DFT results

| Compound | Method | Remark | Density [g/cm³] |
|---|---|---|---|
| amorphous lanthanum lutetium oxynitride (La₀.₇₇Lu₀.₂₃O₁.₂₀₆N₀.₁₉₆) | r²SCAN+rVV10 | a learned potential made the glass | 6.73 |